| Crystal | System | Method | Remark | Arrhenius activation energy of the reaction from the adsorbed state (250 °C) [eV] | Log10 of the prefactor of the reaction from the adsorbed state in s⁻¹ (250 °C) | Log10 of the rate constant of the reaction from the adsorbed state in s⁻¹ (250 °C) | Log10 of the reverse rate constant in s⁻¹ (250 °C) | Arrhenius activation energy of desorption of the gaseous product (250 °C) [eV] | Log10 of the prefactor of desorption of the gaseous product in s⁻¹ (250 °C) |
|---|---|---|---|---|---|---|---|---|---|
| amorphous SiO2 with 4.1 OH per nm² | reaction C2H2N3* + H2O → triazole + OH* at a full inhibitor layer of 1,2,4-triazole (bound by triazole + OH* → C2H2N3* + H2O; 3.4 per nm²), 1.45 nm² cell, gas at 10 Pa | transition-state theory on r2SCAN+rVV10 | this method missed its lab check on layers' densities and losses; one patch of a glass that a learned potential made; the slab has a lower form | 0.23 | 13.2 | 11.0 | 6.2 | 0.54 | 16.7 |